harmonic transition-state theory on optB88-vdW//rev-vdW-DF2 run on the reaction AlH(EtCp)* → AlH* + (EtCp)* on Al/Ni-terminated NiAl(110) (remark: the same calculation in rev-vdW-DF2 missed its lab check on barriers) finished: log10 of the rate constant of the forward reaction in s⁻¹ at 200 °C = -2.3, log10 of the rate constant of the forward reaction in s⁻¹ at 300 °C = 0.4, log10 of the rate constant of the forward reaction in s⁻¹ at 400 °C = 2.3, lg(k_rev/s⁻¹) at 300 °C, site-normalised, unit coverages = 4.8
PBE0-D3(BJ) run on gas-phase reaction Ta(OH)4 → Ta(OH)3 + OH (remark: not checked against measurements) finished: ΔH_diss(298 K) of the bond = 433.0 kJ/mol, reaction entropy at 298 K and 1 bar = 144 J/(mol K)
DFT-r2SCAN run on MoSi₂ (I4/mmm), free-standing 1.78 nm thick (101) film, slab of 18 atomic layers cleaved to leave Si 0.99 Å above the underlying Mo plane on each face finished: electronic density of states at the Fermi energy, N(EF) = 0.285 states/(eV atom)
optB88-vdW//r2SCAN+rVV10 run on bare tungsten(110), reaction BuSH → C4H9* + S* + H* (in which further bonds part too; BuSH = butanethiol), supercell area of 1.13 nm² (remark: not checked against measurements; other bonds change too) finished: E(adsorbed products) − E(separated reactants), with the surface annealed = -4.66 eV
r2SCAN+rVV10 run on AcBbA BcCaB-stacked α-In₂Se₃ bilayer with the fourfold-coordinated sides facing inward, stacking read from the bottom up, capitals denote anions, doped in a symmetric double-gate geometry, carrier temperature 300 K, ions clamped, steps taken as upper minus lower vacuum after extrapolating each to halfway between the outermost atomic planes (remark: this method missed its lab check) finished: electrostatic potential step at ne = 3×10¹³ cm⁻² = -9.7 mV
ωB97M-V/SMD//B3LYP-D4 run on second transition state in the aqueous cleavage of the Si-N bond of SiF3-NH2 (a cluster model of silicon nitride) by HF with H3O⁺, 3 further explicit waters, etchant at 1 mol/L, its parts already together, associative path; at this point: Si-O forms finished: Si-N WBO (bond to leaving group) = 0.48, partial charge on the central Si from IAO population analysis = 2.06 e, IAO charge on the leaving N = -0.78 e, Si-O WBO (bond being formed) = 0.05
r2SCAN+rVV10 run on Cl₂ precursor or reactant on an unpassivated β-Ga₂O₃(010) surface, molecular adsorption, coverage 0.73 nm⁻² (remark: the surface is metastable, as it has a lower form; at best metastable, as a reacted form is lower in r2SCAN+rVV10) finished: closest bonding distance of adsorbate Cl to surface Ga = 2.46 Å, largest adsorption-induced change in Cl-Cl bond length = 0.108 Å
a collision-limit estimate on r2SCAN-D4//PBE0-D3(BJ) run on gas-phase reaction GeMe3(NMe2) → GeMe3 + NMe2 (remark: not checked against measurements) finished: upper-limit estimate of log10(k∞ / s⁻¹) at T = 200 °C = -12.1, upper-limit estimate of log10(k∞ / s⁻¹) at T = 300 °C = -6.6, upper-limit estimate of log10(k∞ / s⁻¹) at T = 400 °C = -2.7
DFT (LDA) run on cation-deficient wurtzite AlN with 2.08% of cation sites vacant to compensate Hf on 6.25% of cation sites, (0001) film, -1% biaxial strain, one Al₄₄Hf₃N₄₈ SQS (remark: not checked against measurements) finished: longitudinal bulk acoustic wave velocity along the c axis, open circuit = 9.61 km s⁻¹
ωB97M-V/SMD//B3LYP-D4 run on second transition state in the aqueous cleavage of the Ge-Ge bond of Ge(GeH3)(OH)2-GeH3 (a cluster model of germanium) by HF, 3 further explicit waters, etchant at 1 mol/L, associative path; at this point: Ge-Ge breaks finished: Ge-Ge WBO (bond to leaving group) = 0.07, partial charge on the central Ge from IAO population analysis = 1.37 e, IAO charge on the leaving Ge = -0.38 e
G0W0@r2SCAN + r2SCAN relaxation energies run on bromellite (BeO), Ru interstitial defect (remark: a lower state may be missing; less sure for a partly filled d or f shell; the host's gap may be too narrow; not converged with the cell's size; not checked against measurements) finished: trap level Et − Ev (+/0) = 6.72 eV, acceptor ionization energy (0/-) = 7.15 eV, trap level Et − Ev (-/2-) = 8.00 eV
DFT-r2SCAN run on Σ27 (552)[1-10] symmetric tilt grain boundary in CsCl-type RhAl finished: shortest Al-Al contact = 2.65 Å, nearest-neighbor Al-Rh distance (shortest) = 2.34 Å, shortest Rh-Rh contact = 2.72 Å
RPBE run on Ru₂Si (Pnma), Si on Ru's site paired with one Ru vacancy (remark: the same calculation in r2SCAN missed its lab check on diffusion in compounds; a lower path may exist) finished: c-axis diffusion activation energy Q, E_f + Em, stoichiometric composition at 300 °C = 3.52 eV
ωB97X-D3(BJ) run on transition state of the gas-phase oxidative addition Ir(acac) + CH3OH → IrH(CH3O)(acac), singlet path; acac: acetylacetonate finished: magnitude of the imaginary wavenumber = 1195 1/cm, Hirshfeld charge of the first reactant fragment = 0.10 e
HSE06 on r2SCAN geometries run on amorphous In-Ga-Zn oxide (In:Ga:Zn = 5:1:3), O atom (bonded to 1 In, 1 Ga and 2 Zn; 3.09 Å from the defect) at an O vacancy (charge 0; the missing O was bonded to 1 Ga and 2 Zn; nearest metals Ga at 1.6 Å, Zn at 1.7 Å, Zn at 1.7 Å, Zn at 3.0 Å and Zn at 3.2 Å) (remark: such values missed their lab check; a learned potential made the glass) finished: ¹⁷O quadrupolar coupling constant C_Q = 2.82 MHz
scalar-relativistic Hartree-Fock run on isolated neutral He–Lu diatomic system, lowest potential curve found, separated-atom asymptote set to zero (remark: not checked against measurements) finished: interaction potential at an internuclear distance of 0.1 Å = 8861.0 eV, interaction potential at an internuclear distance of 0.125 Å = 6073.5 eV, interaction potential at an internuclear distance of 0.15 Å = 4361.1 eV, interaction potential at an internuclear distance of 0.2 Å = 2429.5 eV, interaction potential at an internuclear distance of 0.25 Å = 1465.9 eV, interaction potential at an internuclear distance of 0.3 Å = 948.6 eV
harmonic transition-state theory on r2SCAN+rVV10//rev-vdW-DF2 run on Langmuir–Hinshelwood step cyclo[C(CC)CHCHC(CH)CHCH](a) + O(a) → cyclo[C(C)CHCHC(CC)CHCH](a) + OH(a) over Ru(0001) (remark: the same calculation in rev-vdW-DF2 missed its lab check on barriers) finished: log10 k_fwd (s⁻¹ per site, unit coverages) at 200 °C = -3.0, log10 k_fwd (s⁻¹ per site, unit coverages) at 300 °C = -0.2, log10 k_fwd (s⁻¹ per site, unit coverages) at 400 °C = 1.9, lg(k_rev/s⁻¹) at 300 °C, site-normalised, unit coverages = 4.4
DFT-r2SCAN run on amorphous In-Ga-Zn oxide (In:Ga:Zn = 1:1:4), O atom (bonded to 4 Zn; 3.76 Å from the defect) at interstitial H (charge +1; as a hydroxyl; nearest metals Zn at 2.5 Å, Zn at 2.5 Å, Zn at 2.6 Å, Zn at 2.7 Å and Ga at 3.2 Å) (remark: not checked against measurements; a learned potential made the glass; without the cell's charged background, about 0.2 eV higher per unit of positive charge; with the core hole its sign may differ) finished: initial-state ΔBE(O 1s) vs. the O mean in the defect-free film = -0.32 eV, initial-state O 1s core-level binding energy shift relative to the same atom in the defect-free structure = 0.01 eV
r2SCAN + Boltzmann transport with a constant mean free path run on B2 RhGa (Pm-3m), r2SCAN structure (remark: not checked against measurements) finished: relative resistivity change in a transverse magnetic field (orbital effect, averaged over three axes, B times mean free path of 100 T nm) = 0.48 %, relative resistivity change in a transverse magnetic field (orbital effect, averaged over three axes, B times mean free path of 1000 T nm) = 22 %, longitudinal orbital magnetoresistance Δρ/ρ at Bℓ = 100 T nm, averaged over three axes = 0.050 %, longitudinal orbital magnetoresistance Δρ/ρ at Bℓ = 1000 T nm, averaged over three axes = 1.2 %
LAK + defect scattering theory run on Mo (Im3̄m), substitutional Ga dopant finished: specific residual resistivity (dilute limit) = 6.92 μΩ cm per at.%
DFT-HSE06 run on vacancy–substitutional complex V_Se–Ta_Mo in a freestanding 2H-MoSe₂ sheet (remark: such sites, shapes and spins missed their lab check) finished: d(Ta–Se) to the nearest neighbour at q = -1 = 2.54 Å, atomic charge of Ta by Bader partitioning, total charge -1 = 1.53 e, total magnetic moment (spin only) in charge state -2 = 1 μB, d(Ta–Se) to the nearest neighbour at q = -2 = 2.53 Å, atomic charge of Ta by Bader partitioning, total charge -2 = 1.51 e
r2SCAN+rVV10 run on a-TiO₂ with an OH site density of 4.1 sites/nm², reaction O-H* + MoF6 → O-MoF5* + HF (with that O pulled off the surface in the product's settled form), supercell area of 1.46 nm² (remark: an unconfirmed saddle; one patch of a glass that a learned potential made) finished: net Bader charge of the reacting Mo atom at the TS = 3.10 e, net Bader charge of the reacting F atom at the TS = -0.74 e
r2SCAN+rVV10 run on bare Cu(111), inhibitor layer of ethanethiol (bound by EtSH → C2H5S* + ½ H2), 1.48 nm² cell, 0.7 molecules per nm² finished: electronic work function (eWF) = 4.55 eV
RPBE//rev-vdW-DF2 run on SiHI_ad → SiH_ad + I_ad on TiSi₂(021) (C49 phase, Si termination, axes b > c > a) finished: reaction barrier measured from the adsorbed reactant = 0.46 eV